First-principles data

compound; space group; case; method; calculated energy band gap [eV]
AgCuCdSiTe4; I-4; biaxially strained by +2% in the (110) plane; HSE06; 1.00
TaCu2Ga3; P4/mmm; -; HSE06; 0.00